DFT results

Nb2Cd2O7 [Ima2] was studied in r2SCAN shifted to the HSE06 gap, where its energy at which direct absorption first reaches 1 per micrometre equals 4.21 eV, its calculated blueshift of the absorption onset from the bandgap equals 0.66 eV, its energy at which direct absorption first reaches 10 per micrometre equals 4.59 eV, its direct-transition absorption coefficient α(589 nm) equals 0.00 per μm and its limiting efficiency of a 0.5-micrometre-thick solar cell based on the direct absorption spectrum equals 0.0 %.
Within r2SCAN+rVV10 shifted to the HSE06 gap, C6HOF5 [P21/c] is found to have an energy at which direct absorption first reaches 1 per micrometre of 5.66 eV, a calculated blueshift of the absorption onset from the bandgap of 1.21 eV, an energy at which direct absorption first reaches 10 per micrometre of 5.70 eV, a direct-transition absorption coefficient α(589 nm) of 0.00 per μm and a limiting efficiency of a 0.5-micrometre-thick solar cell based on the direct absorption spectrum of 0.0 %.
Within r2SCAN+rVV10 shifted to the HSE06 gap, C9H13ClCuN2O3 [P21] is found to have an energy at which direct absorption first reaches 1 per micrometre of 4.56 eV, a calculated blueshift of the absorption onset from the bandgap of 0.70 eV, an energy at which direct absorption first reaches 10 per micrometre of 5.04 eV, a direct-transition absorption coefficient α(589 nm) of 0.00 per μm and a limiting efficiency of a 0.5-micrometre-thick solar cell based on the direct absorption spectrum of 0.0 %.
Within r2SCAN+U shifted to the HSE06 gap, Co2CaBa3O8 [P-3m1] is found to have an energy at which direct absorption first reaches 1 per micrometre of 3.19 eV, a calculated blueshift of the absorption onset from the bandgap of 0.07 eV, an energy at which direct absorption first reaches 10 per micrometre of 3.32 eV, a direct-transition absorption coefficient α(589 nm) of 0.00 per μm and a limiting efficiency of a 0.5-micrometre-thick solar cell based on the direct absorption spectrum of 2.9 %.